When aqueous [Ti(H3SiO4)(H2O)5]²⁺ (octahedral, doublet, ligand bound by 1 O, protonated at O ×3; ligand, in any protonation state: silicate) is calculated with ωB97M-V/SMD//B3LYP-D4 with no outer waters, the Wiberg bond order from Ti to the ligand's O is 0.89, the lowest Wiberg bond order from Ti to water is 0.30 and the highest Wiberg bond order from Ti to water is 0.37.